Task: estimate the HSE06+D3(BJ) result for LuH2I in R-3m, #166.
Answer: theoretical electronic band gap 2.15 eV

Task: estimate the PBEsol result for Sn3Nb4Zr4Ge in Amm2, #38 (remark: doubtful: the cell and its end members may not have kept one structure).
Answer: alloy formation enthalpy from the I4/mmm parent compounds ZrNbSn and ZrNbGe 20.11 meV/atom

Task: estimate the PBEsol result for Cu3Au4 in I4/mmm, #139.
Answer: bulk elastic modulus 170 GPa

Task: estimate the HSE06 result for NbScSr2O6 in Fm-3m, #225 (same cell size and shape as Ba2ScNbO6) (remark: without LO-TO splitting).
Answer: maximum zone-center phonon frequency (no LO-TO splitting) 816 cm⁻¹